{"compound": "near-interface Si dangling bond with three Si back-bonds at HfO₂/Si(001)", "system": "0.6 Å into the Si from interface 1, the upper (001) face of Si against HfO2, total charge 0, reaction: Si• + H2O → Si-OH + H", "method": "r2SCAN+rVV10", "remark": "one path at one site in one model; the released atom ends up bonded, not free; an end point may not be fully relaxed; more than one step, with one saddle converged; not checked against measurements", "energy of the transition state with respect to the neutral dangling bond plus free H₂O [eV]": 0.98}
{"compound": "SiO2 on Si(110)", "system": "Si dangling bond (backed by three Si, a centre of the Pb family) near the interface, 0.9 Å into the Si from interface 1, total charge 0, reaction: Si• + H2O → Si-OH + H", "method": "RPBE", "remark": "one path at one site in one model; the bonds that change differ from those named; the released atom ends up bonded, not free; not checked against measurements", "energy of the transition state with respect to the neutral dangling bond plus free H₂O [eV]": 1.22, "final-state energy relative to the isolated neutral dangling bond and gas-phase H₂O [eV]": 0.34}
{"compound": "Ga DB backed by three N atoms near the interface of SiO₂ with the polar faces of Al₀.₂₅Ga₀.₇₅N", "system": "0.6 Å into the Al0.25Ga0.75N from interface 1, the metal face, (0001), of Al0.25Ga0.75N against SiO2, total charge 0, reaction: Ga• + H2O → Ga-OH + H", "method": "RPBE", "remark": "one path at one site in one model; the released atom ends up bonded, not free; may include a change elsewhere in the stack; not checked against measurements", "energy of the transition state with respect to the neutral dangling bond plus free H₂O [eV]": 0.96}
{"compound": "near-interface Si dangling bond with three Si back-bonds at Al₂O₃/Si(001)", "system": "0.9 Å into the Si from interface 1, the upper (001) face of Si against Al2O3, total charge 0, reaction: Si• + H2O → Si-OH + H", "method": "HISS", "remark": "one path at one site in one model; the bonds that change differ from those named; the released atom ends up bonded, not free; not checked against measurements", "energy of the transition state with respect to the neutral dangling bond plus free H₂O [eV]": 0.32, "final-state energy relative to the isolated neutral dangling bond and gas-phase H₂O [eV]": -1.84}
{"compound": "unsaturated Ga bond with As_2O back-bonds near the interface of Al₂O₃ on cation-terminated In₀.₅Ga₀.₅As(001)", "system": "0.5 Å into the In0.5Ga0.5As from interface 2, the lower cation-terminated (001) face of In0.5Ga0.5As against Al2O3, total charge 0, reaction: Ga• + H2O → Ga-OH + H", "method": "r2SCAN", "remark": "one path at one site in one model; the released atom ends up bonded, not free; not checked against measurements", "energy of the transition state with respect to the neutral dangling bond plus free H₂O [eV]": 0.38}
{"compound": "As_2O≡Ga• centre near the interface of Al₂O₃ on Ga-terminated GaAs(001)", "system": "0.5 Å into the GaAs from interface 2, the lower cation-terminated (001) face of GaAs against Al2O3, total charge 0, reaction: Ga• + H2O → Ga-OH + H", "method": "HSE06", "remark": "one path at one site in one model; the released atom ends up bonded, not free; not checked against measurements", "energy of the transition state with respect to the neutral dangling bond plus free H₂O [eV]": 0.75}
{"compound": "Si dangling bond (backed by two O and one Ge) near the interface of SiO2 on Ge(001)", "system": "1.1 Å into the amorphous SiO2 from interface 2, total charge 0, reaction: Si• + H2O → Si-OH + H", "method": "HSE06", "remark": "one path at one site in one model; the bonds that change differ from those named; the released atom ends up bonded, not free; an end point may not be fully relaxed; more than one step, with one saddle converged; not checked against measurements", "energy of the transition state with respect to the neutral dangling bond plus free H₂O [eV]": 0.38}
{"compound": "Si₂Ge≡Si• defect at a HfO₂/SiO₂ dielectric on Si₀.₇₅Ge₀.₂₅(001) pseudomorphic to Si", "system": "0.4 Å into the Si0.75Ge0.25 from interface 1, the upper (001) face of Si0.75Ge0.25 against SiO2, total charge 0, reaction: Si• + H2O → Si-OH + H", "method": "r2SCAN", "remark": "one path at one site in one model; the released atom ends up bonded, not free; an end point may not be fully relaxed; not checked against measurements", "energy of the transition state with respect to the neutral dangling bond plus free H₂O [eV]": 0.71}
{"compound": "Si dangling bond (three O back bonds) near the interface of SiO₂ with the polar faces of 4H-SiC", "system": "4.6 Å into the amorphous SiO2 from interface 1, the Si face, (0001), of 4H-SiC against SiO2, total charge 0, reaction: Si• + H2O → Si-OH + H", "method": "r2SCAN", "remark": "one path at one site in one model; a higher saddle may be missing; more than one step, with one saddle converged; not checked against measurements", "energy of the transition state with respect to the neutral dangling bond plus free H₂O [eV]": 0.34}